r²SCAN run on RuRh3Zn2 (space group P4/mmm) finished: R at λ = 450 nm = 68 %, R at λ = 550 nm = 69 %, R at λ = 633 nm = 70 %, R at λ = 650 nm = 70 %
r2SCAN+rVV10 run on C2H8NO6P (space group P2_1/c) finished: convex hull distance ΔE_hull = 58 meV per atom, E_coh = 4.41 eV atom⁻¹, theoretical density = 1.89 g cm⁻³